Calculated properties

Formula & Space group & System & Theory & Mean electron effective mass [electron masses] \\
\hline
BaSrAl2F10 & C2 & fixed BaSrGa2F10 cell & DFT-LDA & 0.53 \\